DFT results

A Cl-on-O substitution (4-fold site) in rhombohedral La4Zr3O12 (R-3, No. 148) (1 in every 24 substituted) was studied in HSE06 hybrid DFT (remark: doubtful: it includes the strain energy of another functional's geometry), where its substitutional energy equals 4.0 eV.

Within r2SCAN meta-GGA, a Sb-on-Ni substitution in wolframite-type nickel tungstate (1 in every 4 substituted) (remark: not the ground state; doubtful) is found to have a substitutional energy of 2.2 eV.

A Zr-on-Nb substitution in tetragonal Sr2NbO4 (I4/mmm, No. 139) (1 in every 5 substituted) was studied in BEEF-vdW (remark: doubtful: it includes the strain energy of another functional's geometry), where its substitutional energy equals -2.3 eV.

A vanadium-on-P substitution in orthorhombic Ag3PS4 (silver thiophosphate) (Pmn2_1, No. 31) (1 in every 4 substituted) was studied in OFR2 (remark: doubtful: it includes the strain energy of another functional's geometry), where its substitutional energy equals -1.8 eV.

Cl substituting for Te (next to 3 In) in AgIn5Te8 (P-42m) (1 in 16) was studied in r2SCAN meta-GGA, where its substitutional energy equals 0.0 eV.

Within DFT (PBEsol), an Ag-on-In substitution (next to 4 Au and 2 Ni) in triclinic NiAu5In4 (P-1, No. 2) (1 in every 12 substituted) (remark: doubtful) is found to have a substitutional energy of 0.9 eV.

Within MS-PBEl, an As-on-Se substitution (site 1 of 4) in rhombohedral Sc2GeSe4 (R3m, No. 160) (1 in every 16 substituted) (remark: doubtful: it includes the strain energy of another functional's geometry) is found to have a substitutional energy of 1.3 eV.

Within DFT (PBEsol), an In-on-Ge substitution in hexagonal CaRh6Ge3Sb (P-6m2, No. 187) (1 in every 9 substituted) is found to have a substitutional energy of 1.2 eV.

Within DFT-LDA, a Mn-on-Fe substitution in cubic V3Fe (Pm-3n, No. 223) (1 in every 8 substituted) (remark: doubtful: it includes the strain energy of another functional's geometry) is found to have a substitutional energy of 0.4 eV.

Within r2SCAN meta-GGA, a Si-on-In substitution (next to 1 In and 3 S) in monoclinic In3GaSeS3 (Pm, No. 6) (1 in every 12 substituted) is found to have a substitutional energy of 1.9 eV.

Within DFT (PBEsol), a Zn-on-Cu substitution in monoclinic RbCuTe3 (C2/c, No. 15) (1 in every 6 substituted) is found to have a substitutional energy of -0.3 eV.

Within SevenNet-l3i5 (machine-learned potential), a Cl-on-O substitution in monoclinic KBa2BiO (P2/m, No. 10) (1 in every 6 substituted) is found to have a substitutional energy of 0.8 eV.

A Hg-on-Na substitution in monoclinic Cs2NaLi3As2 (Pm, No. 6) (1 in every 4 substituted) was studied in DFT-LDA (remark: doubtful: it includes the strain energy of another functional's geometry), where its substitutional energy equals 0.5 eV.

As substituting for O in ZnAlNO (Pmc21) (1 in 8) was studied in BEEF-vdW (remark: doubtful: it includes the strain energy of another functional's geometry), where its substitutional energy equals 7.1 eV.

A Mn-on-Cr substitution (site 3 of 4) in triclinic TlCr3Se5 (P-1, No. 2) (1 in every 12 substituted) was studied in DFT (PBEsol), where its substitutional energy equals 0.2 eV.

A Ge-on-Cu substitution in η-Ti4Cu2O (1 in every 8 substituted) was studied in r2SCAN+D3(BJ), where its substitutional energy equals -0.9 eV.

Within PET-OMat-S (machine-learned potential), a vanadium-on-Ni substitution in tetragonal FePt2Ni (P4/mmm, No. 123) (1 in every 8 substituted) is found to have a substitutional energy of -0.9 eV.

Within MACE-MPA-0 (machine-learned potential), a Na-on-Pb substitution (site 4 of 4) in triclinic Pb7STe6 (P-1, No. 2) (1 in every 14 substituted) is found to have a substitutional energy of -0.7 eV.

Within optB88-vdW, a Si-on-C substitution in trigonal Nb2CSSe (P3m1, No. 156) (1 in every 7 substituted) (remark: doubtful: it includes the strain energy of another functional's geometry) is found to have a substitutional energy of 2.2 eV.

Within r2SCAN meta-GGA, a Ta-on-W substitution in monoclinic WAl5 (C2/c, No. 15) (1 in every 6 substituted) is found to have a substitutional energy of -0.4 eV.

Within DFT (PBEsol), As substituting for S (next to 4 Zn) in MgZn2S3 (P31m) (1 in 18) is found to have a substitutional energy of 2.6 eV.

Within DFT (PBEsol), an Ag-on-Pd substitution (next to 4 Al and 8 Pd) in tetragonal TaPd6Al (P4/mmm, No. 123) (1 in every 24 substituted) is found to have a substitutional energy of 0.9 eV.

Within DFT (PBEsol), an In-on-Au substitution (next to 10 Au and 2 Ni) in cubic NiAu7 (Fm-3m, No. 225) (1 in every 28 substituted) is found to have a substitutional energy of -0.6 eV.

A Hg-on-Au substitution in monoclinic LiAuP2 (C2/m, No. 12) (1 in every 12 substituted) was studied in DFT (PBEsol) (remark: doubtful), where its substitutional energy equals 0.4 eV.

Within HSE06 hybrid DFT, a vanadium-on-Mo substitution (next to 8 Mo and 4 Ni) in tetragonal Mo6PtNi (P4/mmm, No. 123) (1 in every 24 substituted) is found to have a substitutional energy of -0.1 eV.

An Au-on-Co substitution in CsCl-type CoFe (1 in every 16 substituted) was studied in SCAN+rVV10 (remark: doubtful: it includes the strain energy of another functional's geometry), where its substitutional energy equals 1.0 eV.

Within HSE06 hybrid DFT, a vanadium-on-Ta substitution in Ta2GaC MAX phase (1 in every 16 substituted) is found to have a substitutional energy of 0.2 eV.

Within r2SCAN+rVV10, a Ta-on-Sn substitution in cubic Ti3Sn (Pm-3m, No. 221) (1 in every 8 substituted) is found to have a substitutional energy of 1.4 eV.

A Si-on-Ti substitution in delta′-dititanium nitride (1 in every 20 substituted) was studied in HSE06 hybrid DFT, where its substitutional energy equals 3.3 eV.

Within PET-MAD-S 1.6 (machine-learned potential), Te substituting for Bi in Fr3Bi (Fm-3m) (1 in 8) is found to have a substitutional energy of -1.5 eV.

Within HSE06 hybrid DFT, a Ca-on-Ag substitution (site 4 of 4) in monoclinic Ag4CdGe2S7 (Cc, No. 9) (1 in every 8 substituted) (remark: doubtful: it includes the strain energy of another functional's geometry) is found to have a substitutional energy of -2.3 eV.

A Te-on-S substitution in rhombohedral NaHS (sodium hydrogen sulfide) (R3m, No. 160) (1 in every 12 substituted) was studied in vdW-DF-C09 (remark: doubtful: it includes the strain energy of another functional's geometry), where its substitutional energy equals 1.5 eV.